3R-MoS2 (space group R3m), -3% biaxial strain in the (0001) plane, other dimensions held by DFT-LDA → calculated band gap 0.68 eV